Calculated properties

At the DFT (PBEsol) level, ordered SnGe1.5Si0.5C in Pm (remark: doubtful: the cell and its end members may not have kept one structure) shows a mixing energy relative to Ge5SiC2 and Sn5SiC2 in the Pm structure of 2.081 meV per atom.
According to hybrid DFT (HSE06), ordered Sn1.5GeSi0.5C in Pm (remark: doubtful: it includes the strain energy of another functional's geometry) has a mixing energy relative to Ge5SiC2 and Sn5SiC2 in the Pm structure of 64.02 meV per atom.